{"formula": "YGaN2", "sg": "P-4m2", "case": "-2% isotropic strain within the (001) plane", "xc": "GW (G0W0@PBEsol)", "calculated direct gap E_g,dir [eV]": 2.695}
{"formula": "Cu2O", "sg": "Pn-3m", "xc": "WC", "hole effective mass (harmonic mean over directions) [m0]": 0.359, "observed": "hole mass = 0.7 m_e"}
{"formula": "LiScAl6", "sg": "Fm-3m", "xc": "PET-OMAD-S (machine-learned potential)", "shear sound speed (polycrystalline) [km/s]": 4.450, "Debye temperature Θ_D from the average sound velocity [K]": 573.9}
{"formula": "α-Ti", "xc": "PBEsol", "crystallographic density D_x [g/cm^3]": 4.767, "average nearest-neighbor distance ⟨d_NN⟩ [Å]": 2.837, "lattice constant a [Å]": 2.899, "c-axis length [Å]": 4.582, "average nearest-neighbor distance at the 12-coordinate Ti site [Å]": 2.868, "observed": "density = 4.5 g/cm³ (α, hexagonal), a = 2.95, c = 4.683 Å (293 K)"}
{"formula": "ZB GaAs", "case": "+2.4% biaxial strain in (001), no Poisson relaxation", "xc": "Tersoff (force field)", "energy relative to the unstrained structure [meV per atom]": 13.16, "average in-plane stress (σ_xx + σ_yy)/2 (tensile > 0) [GPa]": 3.684}
{"formula": "NbRh", "sg": "P6_3/mmc", "xc": "MACE-MPA-0 (machine-learned potential)", "formation energy [eV/atom]": 0.0}
{"formula": "Mo2AlN", "sg": "P6_3/mmc", "xc": "PBE", "remark": "doubtful: it includes the strain energy of another functional's geometry", "formation energy [eV/atom]": -0.3}
{"formula": "zinc-blende BeSe", "case": "-2.25% isotropic strain within the (001) plane", "xc": "GW (G0W0@PBE)", "calculated band gap [eV]": 3.6, "observed": "unstrained BeSe (F-43m): band gap = 4.2 eV"}
{"formula": "rutile MgF2", "case": "P = 2 GPa", "xc": "GLLB-SC", "calculated band gap [eV]": 12.8, "observed": "MgF2 (P42/mnm) at ambient pressure: optical gap = 11.8 eV (single crystal)"}
{"formula": "Al4Sb3As", "sg": "P-43m", "xc": "PET-OMAD-S (machine-learned potential)", "G_VRH [GPa]": 30.44, "modulus of elasticity (Hill average) [GPa]": 76.97, "highest Γ-point phonon frequency of the simulation cell [cm^-1]": 348.7, "alloy formation enthalpy from the F-43m parent compounds AlAs and AlSb [meV per atom]": 17.43, "isotropic Poisson ratio (VRH)": 0.264, "hardness (Vickers, empirical estimate) [GPa]": 4.596}
{"formula": "CaCuSb", "sg": "P63/mmc", "xc": "r²SCAN", "calculated band gap [eV]": 0.0}
{"formula": "Al2BAs3", "sg": "P3m1", "case": "+3.6% [1-100]/[0001] shear strain", "xc": "PET-MAD-S 1.6 (machine-learned potential)", "energy relative to the unstrained structure [meV per atom]": 3.403, "shear stress σ_s [GPa]": 1.603}